| formula | symmetry | functional | formation energy [eV per atom] |
|---|---|---|---|
| Bi2ZnTiO6 (bismuth zinc titanate) | P4mm | HSE06+D3 | -1.8 |